{"formula": "Heusler AlAu2Sc", "case": "(110) facet", "xc": "DFT (LDA)", "γ_surf [J m⁻²]": 1.4}
{"formula": "chalcopyrite AgInSe2", "sg": "I-42d", "xc": "DFT-r2SCAN", "net spin moment [μ_B/atom]": 0.0}
{"formula": "monoclinic Cu5Mn", "sg": "C2/m, No. 12", "xc": "DFT-r2SCAN", "enthalpy of formation [eV/atom]": 0.0}
{"formula": "fluorite-type Sn2Pt", "xc": "r2SCAN+rVV10", "net spin moment [μ_B/atom]": 0.0}
{"formula": "FeNiP", "sg": "P-62m", "xc": "DFT-r2SCAN", "compression modulus [GPa]": 170}
{"formula": "Ba3Al2P4", "sg": "Pnma", "xc": "DFT-r2SCAN", "enthalpy of formation [eV/atom]": -1.2}
{"formula": "Ca3Mg2Ni13", "sg": "R-3m", "xc": "DFT-r2SCAN", "net spin moment [μ_B/atom]": 0.3}
{"formula": "orthorhombic Sn2In2Co3", "sg": "Immm, No. 71", "xc": "DFT-r2SCAN", "largest atomic magnetic moment [μ_B]": 1.02, "magnetisation μ_0M [T]": 0.19, "magnitude of the spin polarization at the Fermi level [%]": 15, "magnetic energy difference ΔE = E_other − E_FM (lowest-energy other order) [meV per magnetic atom]": 21}
{"formula": "triclinic V2LuO6", "sg": "P-1, No. 2", "xc": "r2SCAN+U", "volume per atom [A^3/atom]": 12}
{"formula": "Mg3AlN", "sg": "Pm-3m", "xc": "DFT-r2SCAN", "enthalpy of formation [eV/atom]": -0.3}
{"formula": "tetragonal VNbBa2O6", "sg": "I4/mmm, No. 139", "xc": "DFT-r2SCAN", "net spin moment [μ_B/atom]": 0.0}
{"formula": "orthorhombic VSnO4", "sg": "Cmmm, No. 65", "case": "double counting: following, kelvin: 600", "xc": "PBEsol+DMFT at 600 K, paramagnetic", "gap in the paramagnetic DMFT spectral function [eV]": 0.7, "largest long-lived local moment of the paramagnet along a single axis from dynamical mean-field theory [μ_B]": 1.01, "maximum root-mean-square z component of the instantaneous local moment in DMFT [μ_B]": 1.53}
{"formula": "tetragonal ordered ZnTe0.5Se0.5", "sg": "P-4m2, No. 115", "case": "(112) facet", "xc": "DFT-r2SCAN", "E_vac − E_VBM [eV]": 5.6}
{"formula": "monoclinic NiMgGe2O6", "sg": "C2/c, No. 15", "xc": "r2SCAN+DMFT at 600 K", "relative contribution of one type of magnetic ion to the states at the poorer band edge (DMFT) [%]": 0.00}
{"formula": "monoclinic CuSc3Si3", "sg": "C2/m, No. 12", "xc": "DFT-r2SCAN", "net spin moment [μ_B/atom]": 0.0}
{"formula": "Zr3TiO", "sg": "Pm-3m", "case": "(211) surface", "xc": "DFT-r2SCAN", "workfunction [eV]": 3.6}
{"formula": "NaInO2", "sg": "R-3m", "case": "(10-14) surface", "xc": "DFT-r2SCAN", "E_vac − E_VBM [eV]": 5.3}
{"formula": "Mo6Ni6C", "sg": "Fd-3m", "xc": "DFT-r2SCAN", "ρ [g/cc]": 9.84, "E_hull (compound itself excluded from the hull) [meV atom⁻¹]": -3, "cohesive energy (E_coh) [eV/atom]": 5.41, "D(E_F) [per eV per atom]": 0.97}
{"formula": "tetragonal Nb5Sr2O9", "sg": "P4/mmm, No. 123", "xc": "DFT-r2SCAN", "enthalpy of formation [eV/atom]": -2.8}
{"formula": "rhombohedral GaCoFe3", "sg": "R-3m, No. 166", "case": "(10-10) facet", "xc": "DFT-r2SCAN", "workfunction [eV]": 4.2}
{"formula": "As2TeSe2", "sg": "P21/c", "xc": "r2SCAN+rVV10", "ρ [g/cc]": 5.23, "E_hull (compound itself excluded from the hull) [meV atom⁻¹]": -2, "cohesive energy (E_coh) [eV/atom]": 2.90}
{"formula": "cubic Co4Fe3Mn", "sg": "Im-3m, No. 229", "case": "compare: elements", "xc": "DFT (LDA)", "V_LDA [A^3/atom]": 10.67, "E_f (LDA) [eV/atom]": 0.119, "LDA max. site moment [μ_B]": 2.71}
{"formula": "Ti6N5", "sg": "C2/m", "xc": "DFT-r2SCAN", "shear modulus [GPa]": 161, "modulus of elasticity [GPa]": 397}
{"formula": "tetragonal SnMgAg2Se4", "sg": "P-42m, No. 111", "xc": "DFT-r2SCAN", "volume per atom [A^3/atom]": 27}